{"formula": "ZrHfN", "sg": "P3m1", "xc": "DFT-r2SCAN", "ratio of the second-greatest to the greatest of the three principal plasma energies": 0.94, "share of sunlight that a flat surface absorbs [%]": 51, "transmittance of daylight through a film 10 nm thick [%]": 30, "plasmonic quality −ε1/ε2 at 633 nm": 0.00, "reflectance at 633 nm [%]": 47, "contrast of the reflectance between polarisations at 633 nm [points]": 2}